DFT results

[r²SCAN] Mn2VGa (Fm-3m, no. 225): negative of the reaction energy for N2 uptake = 4.09 eV per molecule, first-step N2 uptake by mass = 6.1 %
[r²SCAN] Mg2PtSi (P63/mmc): negative of the reaction energy for N2 uptake = 4.84 eV per molecule, first-step N2 uptake by mass = 4.7 %
[r²SCAN] TaCoB2 (Pnma, no. 62): negative of the reaction energy for N2 uptake = 4.16 eV per molecule, first-step N2 uptake by mass = 5.4 %
[r²SCAN] MnCo (Pm-3m, no. 221): negative of the reaction energy for N2 uptake = 2.01 eV per molecule, first-step N2 uptake by mass = 4.1 %
[BEEF-vdW] LaMgNi4 (F-43m, no. 216), species: N2, one step: N2: negative of the reaction energy for N2 uptake = 3.37 eV per molecule, first-step N2 uptake by mass = 2.3 %
[r²SCAN] YSc2Al (P4/mmm): negative of the reaction energy for N2 uptake = 9.59 eV per molecule, first-step N2 uptake by mass = 4.5 %
[r²SCAN] D022 TaNi3 (I4/mmm): negative of the reaction energy for N2 uptake = 2.70 eV per molecule, first-step N2 uptake by mass = 3.9 %
[r²SCAN] YNi2Ga (Pmma): negative of the reaction energy for N2 uptake = 6.19 eV per molecule, first-step N2 uptake by mass = 2.0 %
[r²SCAN] CaCo2Ga3 (Cmcm): negative of the reaction energy for N2 uptake = 2.31 eV per molecule, first-step N2 uptake by mass = 3.8 %
[r²SCAN] La2Ni2Ge (Immm): negative of the reaction energy for N2 uptake = 5.16 eV per molecule, first-step N2 uptake by mass = 0.7 %